First-principles data

Compound & System & Theory & Remark & Result \\
\hline
amorphous HfO2 with 6.7 OH per nm² & reaction C4H11O3Si* + H* → C4H10 + H2O3Si* at a full inhibitor layer of butyltrihydroxysilane (bound by Si(nBu)(OH)3 + OH* → SiC4H11O3* + H2O; 4.2 per nm²), 1.19 nm² cell & rev-vdW-DF2//r²SCAN+rVV10 & r2SCAN+rVV10 missed its lab check on layers' densities and losses; one patch of a glass that a learned potential made; other bonds change too & ΔE_rxn to the adsorbed products 0.20 eV; reaction energy ΔE, products fully separated 0.33 eV; E_des of the gaseous product 0.14 eV \\
clean TiN(100) & tricarbonyl(trimethylenemethane)ruthenium adsorbed on a full inhibitor layer of 1,3-diisopropylimidazol-2-ylidene (bound by IiPr → C9H15N2* + ½ H2; 1.7 per nm²), less one molecule per cell,, 1.78 nm² supercell & transition-state theory on optB88-vdW//r²SCAN+rVV10 & not checked against measurements; with estimated vibrations & molecular desorption activation energy from the local Arrhenius slope at 250 °C 1.36 eV; log10 of the rate constant for non-dissociative desorption in s⁻¹ at 150 °C 3.5; log10 of the rate constant for non-dissociative desorption in s⁻¹ at 250 °C 6.6; log10 of the rate constant for non-dissociative desorption in s⁻¹ at 350 °C 8.7 \\